{"formula": "Cu₂CdSnO₄", "sg": "P-3m1, trigonal", "case": "at p = 5 GPa", "xc": "r2SCAN meta-GGA", "density of states at the Fermi energy [states/eV per atom]": 0.287, "maximum local spin moment [μ_B]": 0.179}